DFT-PBEsol gives tetragonal RbNaMg2F6 (rubidium sodium magnesium fluoride) in P4/mmm, no. 123 (remark: doubtful: it includes the strain energy of another functional's geometry) a mixing energy relative to RbMgF3 and NaMgF3 in the Pm-3m structure of 4.158 meV per atom.